Simulation summary

O_i defect in amorphous In-Ga-Zn oxide, cation ratio In:Ga:Zn = 4:1:1, at a site where it rests at charge 0 as a peroxide ion, with O bonded to In at 2.12 Å, Ga at 2.18 Å, and O bonded to Zn at 1.97 Å, In at 2.12 Å, Fermi level at the conduction band minimum, against ½O2; hybrid DFT (HSE06) (remark: a learned potential made the glass; not checked against measurements, and a related check on crystals missed; a single hole may be bound too weakly; one site in one model; includes a lasting rearrangement of the glass; a lower form of another sort isn't counted); defect formation energy E^f[X^q] for q = -1: 0.25 eV
argutite (GeO2), S replacing O (S(O)); DD-RSH-CAM; most positive stable charge: 2 e; lower limit of the stable charge states: 0.00 e
hexagonal GaN, Ga-on-N antisite (Ga(N)), M_tot = 3 μ_B at q = +1, M_tot = 2 μ_B at q = 0; hybrid DFT (HSE06) (remark: such values missed their lab check); emission FWHM at 0 K for hole capture in charge state 0: 0.38 eV
gas-phase reaction TeHMe → Te + CH4; r2SCAN-D4//PBE0-D3(BJ) (remark: not checked against measurements; spin-orbit coupling is treated only roughly); heat of reaction at 298 K (ΔH, negative if exothermic): 59.3 kJ/mol
Cd-doped, O-deficient tetragonal HfO2 (P42/nmc) with Cd on 9.38% of cation sites and compensating vacancies on 4.69% of O sites, cell and ions relaxed to zero stress, single Hf29Cd3O61 SQS cell; r2SCAN+rVV10 (remark: not checked against measurements; the tetragonal cell is distorted, and is tetragonal only on average); VRH bulk modulus: 212 GPa; Hill shear modulus, GH: 57 GPa
TiN(111), with a full layer of O in the places of the next N, and H on one O in three, tricarbonyl(1,3-cyclohexadiene)ruthenium adsorbed, 0.93 nm² cell, gas at 10 Pa; transition-state theory on optB88-vdW//r2SCAN+rVV10 (remark: not checked against measurements); log10 of the equilibrium fractional coverage by the intact molecule at 250 °C, ignoring reactions: -5.8
diamond cubic Si (Fd-3m), F in an interstitial position next to a lattice vacancy (F(i)–Va(Si)), charge -1, spin 1, about C3v symmetry, nucleus: Si with 4 Si at 2.36 to 2.37 Å, 3.91 Å from the atom with the most spin, mean of 6 alike; r2SCAN on HSE06 geometries; net unpaired spin inside the atomic Voronoi polyhedron: 0.027 electrons
monoclinic HfO2 (P21/c), Cr on Hf's site, net spin 2 μB at charge 0 and 3 μB at charge -1; hybrid DFT (HSE06); ε(0/1−) − Ev: 1.49 eV; Ec − ε(0/1−): 4.23 eV
the gas-phase reaction cyclo[CH2CH2CH2CH2CH2] → cyclo[CH2CH2CH2CHCH] + H2; RPBE//PBE0-D3(BJ) (remark: the same calculation in ωB97M-V missed its lab check on main-group barriers); one-step enthalpy of activation, 298 K: 439.8 kJ/mol
bare Ru(0001), C atom (in C2H5Ga; bonded to 2 H, C and Ga) of reacted GaEt3 (split into C2H5Ga (on Ru) and 2 × C2H5 (on Ru)), coverage 0.99 per nm²; RPBE ΔSCF on r2SCAN+rVV10 geometries (remark: not checked against measurements; other products may be lower); core-level C 1s binding-energy shift (relative to C bonded to 2 H, C and Ga in gaseous GaEt3, after adding the adsorbate-free surface's work function): -0.71 eV
C impurity at the bcc-Mo Σ11(113)[1-10] STGB, most favorable segregation site, 1 solute per 0.99 nm²; DFT (r2SCAN); nearest Mo neighbour distance from the C solute: 2.12 angstrom; Bader charge of the C solute: -1.55 e; Voronoi volume of the C solute: 10.0 Å^3
a free-standing (100) film of 6 cation layers cut from polar orthorhombic (Pca21) Hf0.5Zr0.5O2, polar axis c, Hf and Zr in alternate planes, with 1 HF taken up on each face per 26 Å² cell; one-shot HSE06 on r2SCAN+rVV10 orbitals and geometries (remark: this method missed its lab check; sensitive to the arrangement of H; the k-mesh can miss a band edge); bulk-based ionization potential (IP) of the positive polar face: 8.66 eV; IE from the bulk valence band edge (P⁻ face): 8.87 eV
an O vacancy holding two H in amorphous In-Ga-Zn oxide (In:Ga:Zn = 1:1:2); hybrid DFT (HSE06) (remark: a learned potential made the glass; not checked against measurements; in r2SCAN it would probably ionise first at some sites); site-to-site standard deviation of the lowest H hopping barrier, metal-to-metal hops, q = 0: 0.39 eV; std. dev. over sites of the lowest activation energy Ea for forming H2 from two metal–hydrogen bonds in one step (charge 0): 0.37 eV; standard deviation σ among sites of the smallest one-hop energy barrier for converting two metal-bonded hydrogen atoms into one metal-bonded hydrogen atom and a hydroxyl at charge 0: 0.45 eV
an extra N atom in amorphous W2N, mean over cells, no tunneling; r2SCAN + harmonic transition-state theory (remark: not checked against measurements; the glass itself settled at a site, which makes this unsure; the glass itself settled at a saddle, which makes this unsure; leaves out a cell with no converged saddle; exchange with the host's own atoms wasn't searched, and may be easier; for H in metallic glasses such barriers are mostly above the measured ones; a learned potential made the glass; may be off by several orders of magnitude); log₁₀(D/m² s⁻¹) at 25 °C: -50.5; log₁₀(D/m² s⁻¹) at 100 °C: -41.6; log₁₀(D/m² s⁻¹) at 400 °C: -26.0
reactant complex of the gas-phase abstraction Ru(chd)(CO)3 + OH → Ru(cyclo[CH2CHCHCHCHCH])(CO)3 + H2O, doublet; chd: 1,3-cyclohexadiene; ωB97M-V//ωB97X-D3(BJ) (ωB97X-V for some structures) (remark: not checked against measurements); H_rel (298 K, separated reactants as zero): -113.6 kJ/mol
am-In2O3, O atom (bonded to 3 In; 3.66 Å from the defect) at an O vacancy holding one H (charge +1; as H on metal; the missing O was bonded to 3 In; nearest metals In at 2.2 Å, In at 2.2 Å, In at 2.3 Å, In at 3.8 Å and In at 3.8 Å); DFT (r2SCAN) (remark: such values missed their lab check; a learned potential made the glass); nuclear quadrupole coupling constant C_Q of ¹⁷O: 4.46 MHz; electric field gradient asymmetry parameter: 0.30
β-Si3N4 (P63/m), Rh replacing Si (Rh(Si)), M_tot = 0 μ_B at q = -3, M_tot = 1 μ_B at q = -4; DD-r2SCAN (remark: one charge is never the lowest (negative U); the spin is unsure; an unsure charge correction; such barriers missed their lab check, and real ones can be far lower); classical electron-capture energy barrier from the crossing of the configuration-coordinate curves, initial charge -3: 0.23 eV; Marcus electron-capture barrier, q = -3: 0.11 eV
layered hexagonal phase of GaN containing zinc at 12.5% and titanium at 12.5% of the cation sites, constrained to stay flat, cell and ions relaxed to zero stress, single Ga36Zn6Ti6N48 SQS cell; r2SCAN+rVV10; effective coordination of Ga atoms: 3.6; mean bond length around Ga: 1.950 angstrom; effective coordination of Ti atoms: 4.1; mean bond length around Ti: 1.966 angstrom; effective coordination of Zn atoms: 3.7; mean bond length around Zn: 2.020 angstrom
amorphous InGaZnO4 generated with a cooling rate of 270 K/ps, O atom (bonded to 2 Ga and 1 Zn at 1.84 to 1.92 Å), defect-free quenched configuration #7; HSE06 on r2SCAN geometries (remark: such values missed their lab check; a learned potential made the glass; the sign means little, as η is near 1); nuclear quadrupole coupling constant C_Q of ¹⁷O: 4.63 MHz
single P atom adsorbed on a suspended 2H-MoSe2 monolayer; rev-vdW-DF2 (remark: the same atoms are lower as another defect; such values missed their lab check); ε(1+/0) − Ev: 0.06 eV; Ec − ε(1+/0): 1.44 eV; charge-state transition energy E(+1/0) on the absolute vacuum scale: -5.48 eV; ε(0/1−) − Ev: 1.20 eV; Ec − ε(0/1−): 0.29 eV; charge-state transition energy E(0/-1) on the absolute vacuum scale: -4.33 eV
the gas-phase dissociation SiMe2Cl2 → SiMeCl2 + CH3; r2SCAN-D4//ωB97X-D3(BJ) (remark: not checked against measurements); 0 K bond dissociation energy: 3.65 eV
electron ionization of gaseous IrCl2(NH2) with neutral loss of IrCl2 to leave NH2⁺ and 2 free electrons; ωB97M-V//ωB97X-D3(BJ) (remark: not checked against measurements); thermochemical onset at 0 K: 13.64 eV
the gas-phase reaction MoCl5 + cyclo[OSiH2OSiH2OSiH2] → Mo(OSiH2OSiH2OSiH2Cl)Cl4, second reactant: a molecular model of a siloxane ring of three Si; surface modeled: silica; ωB97X-D3(BJ); activation entropy at 298 K and 1 bar relative to the separated reactants on the doublet surface: -193.0 J/(mol K); ZPE(TS) − ΣZPE(isolated reactants) for the doublet path: 3.5 kJ/mol
O vacancy with two H inside, in amorphous InGaO (cation ratio In:Ga = 2:1), averaged over sites; HSE06 (relaxed in HSE06) (remark: a learned potential made the glass; not checked against measurements; in r2SCAN it would probably ionise first at most sites); smallest activation energy for an elementary H jump between metal cations, charge state 0: 0.93 eV